First-principles data

crystal & symmetry & functional & result \\
\hline
MoCr2PtN & P4/mmm & r2SCAN & magnitude of C_Q(Cr) 12.8 MHz; frequency of the uppermost Cr NQR line 6.62 MHz; principal EFG component V_zz at the N site -1.01 ×10²¹ V/m²; EFG asymmetry parameter η at the N site 0.00; magnitude of C_Q(N) 0.499 MHz; frequency of the uppermost N NQR line 0.374 MHz \\
Ca3La2 & R-3m & r2SCAN & C11 42.8 GPa; C12 14.5 GPa; C13 5.0 GPa; C33 47.4 GPa; C44 8.9 GPa; C14 -6.0 GPa \\
CaAsS3 & P21/c & r2SCAN & ΔE_f -1.01 eV atom⁻¹ \\
Ru7B3 & P63mc & r2SCAN & 450 nm reflectance 57 %; 550 nm reflectance 66 %; 633 nm reflectance 72 %; 650 nm reflectance 73 % \\
La5Mg4Ag4 & I4/m & r2SCAN & ΔE_f -0.20 eV atom⁻¹ \\
LaAu2ZnAl2 & P-3m1 & r2SCAN & mean La Bader volume 23.0 Å3; mean Au Bader volume 31.4 Å3; mean Zn Bader volume 14.7 Å3; mean Al Bader volume 10.2 Å3 \\
Nb4CoAs & P4/mcc & r2SCAN & average interband ε₂ between 800 and 2500 nm 48 \\
Sr4SnN4 & P-1 & r2SCAN & ΔE_f -0.69 eV atom⁻¹ \\
Ba2SrAl & P4/mmm & r2SCAN & magnitude of C_Q(Sr) 14.6 MHz; frequency of the uppermost Sr NQR line 2.43 MHz; principal EFG component V_zz at the Al site -0.48 ×10²¹ V/m²; EFG asymmetry parameter η at the Al site 0.00; magnitude of C_Q(Al) 1.69 MHz; frequency of the uppermost Al NQR line 0.506 MHz \\
AlC3NS2Cl5 & P-1 & r²SCAN+rVV10 & conduction-band effective mass 3.50 mₑ \\
K3PtF7 & P4/mbm & r²SCAN shifted to the HSE06 gap & refractive index at 589 nm (E ⊥ c) 1.54; refractive index at 589 nm for light polarized along c 1.56 \\
RbSeF6 & R-3m & r2SCAN & in-plane electron effective mass m*_ab 5.6 mₑ; effective mass of electrons along the crystallographic c axis 14 mₑ \\
Ca2RhIr2 & Immm & r2SCAN & DOS at the Fermi level (SOC included) 0.46 per eV per atom; binding energy per atom relative to free atoms (SOC included) 4.87 eV atom⁻¹ \\
BaAu2Ga & Pnma & r2SCAN & (ρλ)_max (worst transport axis) 58.3 ×10⁻¹⁶ Ω m² \\
NaCuS4O14 & P21/c & r2SCAN & NN S–O separation 1.42 angstrom; NN Cu–O separation 1.85 angstrom; NN Na–O separation 2.32 angstrom \\
BaTiF6 (barium fluorotitanate) & R-3m & r2SCAN & VB1–VB2 splitting 0.38 eV \\